DFT results

Calculations on MgSn2PbTe4 [P2/m] with PBE0 yield a calculated minimum direct band gap of 1.212 eV. With r2SCAN, we obtain for Ba₂PH [P4/nmm, No. 129] a calculated minimum direct band gap of 0.994 eV. With DSH, we obtain for Sc₆WO₁₂ [R3̄, No. 148] (ε_biax = +2.4% in the (0001) plane, all other strains zero) a calculated minimum direct band gap of 5.492 eV. Calculations on CdZn2Se2Te [P3m1] with TASK yield a calculated minimum direct band gap of 1.148 eV. Calculations on CBrN [Pmmn, No. 59] with HSE06+D3 yield a calculated minimum direct band gap of 6.520 eV. With HSE06, we obtain for BaAl₄O₇ [C2/c, No. 15] a calculated minimum direct band gap of 5.439 eV. With rMGGAC, we obtain for K₂LiGaF₆ [Fm3̄m, No. 225] a calculated minimum direct band gap of 8.131 eV. Calculations on Sc₂InB₂N₅ [P1̄, No. 2] with HSE06 yield a calculated minimum direct band gap of 2.490 eV. With DD-PBE0, we obtain for YAP (YAlO₃) (+1% (100) biaxial strain) a calculated minimum direct band gap of 7.907 eV. Calculations on CsAg₂AuS₂ [C2/c, No. 15] (using the RbAg₂AuS₂ cell parameters) with r2SCANh yield a calculated minimum direct band gap of 2.629 eV. Calculations on SnSiGe2 [Amm2] with M06-SX yield a calculated minimum direct band gap of 0.564 eV. Calculations on Ta₄Ir₅P₅ [I4̄, No. 82] (4 GPa) with PBE0 yield a calculated minimum direct band gap of 2.475 eV. Calculations on Ga₂SSe₂ [P3̄m1, No. 164] with HSE06+D3(BJ) yield a calculated minimum direct band gap of 1.069 eV. With PBEsol, we obtain for Ta₃NbO₁₀ [P1, No. 1] (uniaxial ε_[100] = +3%, ε_⊥ = 0) a calculated minimum direct band gap of 2.985 eV. Calculations on SrCdYTaO₆ [F4̄3m, No. 216] with HSE06 yield a calculated minimum direct band gap of 4.005 eV and a hole effective mass (harmonic mean over directions) of 0.598 m₀. With HSE06+D3(BJ), we obtain for C₈H₆N₂O₂Se₄ [P1̄, No. 2] (1.5 GPa) a calculated minimum direct band gap of 1.097 eV and a hole effective mass (harmonic mean over directions) of 0.383 m₀.